## non-crystalline Sn₁₅.₉Ge₉.₁W₆.₂O₆₈.₈
r2SCAN results
remark: a learned potential made the glass
zero-frequency dielectric constant: 11.9

## amorphous La80Ti20 oxide
r2SCAN results
remark: a learned potential made the glass
zero-frequency dielectric constant: 24.5

## non-crystalline Si₂₁.₇Zr₈.₉B₈.₁O₃₆.₇N₂₄.₅
r2SCAN results
remark: a learned potential made the glass
zero-frequency dielectric constant: 8.98

## non-crystalline Hf₃₃.₈Lu₃.₆Sr₂.₄O₃₀.₁N₃₀.₁
r2SCAN results
remark: a learned potential made the glass
zero-frequency dielectric constant: 23.2

## amorphous Si57Y30Al13 oxide
r2SCAN results
remark: a learned potential made the glass
zero-frequency dielectric constant: 8.43

## amorphous Zn50Si30W20 oxide
r2SCAN results
remark: a learned potential made the glass
zero-frequency dielectric constant: 8.60

## amorphous Si54Al26Y20 oxynitride with 54% N
r2SCAN results
remark: a learned potential made the glass
zero-frequency dielectric constant: 11.1

## non-crystalline Zn₂₃.₁Ga₈.₈W₈O₆₀.₂
r2SCAN results
remark: a learned potential made the glass
zero-frequency dielectric constant: 13.0

## amorphous Ga24Ge14Se62
r2SCAN results
remark: a learned potential made the glass
zero-frequency dielectric constant: 10.9

## non-crystalline Si₁₈.₄Al₆.₄B₆.₄Ca₆.₄O₆₂.₄
r2SCAN results
remark: a learned potential made the glass
zero-frequency dielectric constant: 6.52

## amorphous In59Si28Ga13 oxide
r2SCAN results
remark: a learned potential made the glass
zero-frequency dielectric constant: 11.9

## non-crystalline germanium-selenium-sulfur (50 at.% Ge, 36 at.% Se and 14 at.% S)
r2SCAN results
remark: a learned potential made the glass
zero-frequency dielectric constant: 20.0

## non-crystalline Zn₂₁.₇Si₈.₇W₇.₆O₆₂
r2SCAN results
remark: a learned potential made the glass
zero-frequency dielectric constant: 8.64

## non-crystalline (Ti₀.₈₃Zr₀.₁₇)O₂
r2SCAN results
remark: a learned potential made the glass
zero-frequency dielectric constant: 32.0

## non-crystalline antimony-tellurium-selenium-sulfur (40 at.% Sb, 9 at.% Te, 10 at.% Se and 41 at.% S)
r2SCAN results
remark: a learned potential made the glass
zero-frequency dielectric constant: 25.9

## non-crystalline B₂₆.₄Y₆.₆Si₅.₈O₆₁.₂
r2SCAN results
remark: a learned potential made the glass
zero-frequency dielectric constant: 6.32

## non-crystalline Pb₂₃.₈Ba₁₉Te₄.₈O₅₂.₄
r2SCAN results
remark: a learned potential made the glass
zero-frequency dielectric constant: 15.0

## non-crystalline silicon-arsenic-selenium (11 at.% Si, 6 at.% As and 83 at.% Se)
r2SCAN results
remark: a learned potential made the glass
zero-frequency dielectric constant: 7.22

## non-crystalline Si₃₅.₄O₅₂.₃N₁₂.₃
r2SCAN results
remark: a learned potential made the glass
zero-frequency dielectric constant: 4.68

## non-crystalline germanium-arsenic-tellurium (24 at.% Ge, 46 at.% As and 30 at.% Te)
r2SCAN results
remark: a learned potential made the glass
zero-frequency dielectric constant: 19.9

## amorphous Zn50Ge28W17Al5 oxide
r2SCAN results
remark: a learned potential made the glass
zero-frequency dielectric constant: 10.6

## non-crystalline Si₂₈.₄B₈O₅₃.₅N₁₀.₂
r2SCAN results
remark: a learned potential made the glass
zero-frequency dielectric constant: 4.39

## non-crystalline Si₂₆.₅Al₆.₈B₄.₅O₄₆.₆N₁₅.₅
r2SCAN results
remark: a learned potential made the glass
zero-frequency dielectric constant: 5.23

## non-crystalline B₁₆.₉Si₁₄.₉Ca₆.₅O₆₁.₇
r2SCAN results
remark: a learned potential made the glass
zero-frequency dielectric constant: 5.50

## non-crystalline Hf₂₃.₁Si₁₅.₄O₃₀.₈N₃₀.₈
r2SCAN results
remark: a learned potential made the glass
zero-frequency dielectric constant: 16.0

## non-crystalline Pb₂₀Ti₂₀O₆₀
r2SCAN results
remark: a learned potential made the glass
zero-frequency dielectric constant: 24.6

## non-crystalline Zn₂₉.₂Ge₆.₂W₅.₈O₅₈.₈
r2SCAN results
remark: a learned potential made the glass
zero-frequency dielectric constant: 12.4